* Nb2CrFe (space group P4/mmm): GGA-PBEsol formation energy per atom 0.0 eV per atom
* KBiTi2O6 (space group Fm-3m): GGA-PBE formation energy per atom -2.3 eV per atom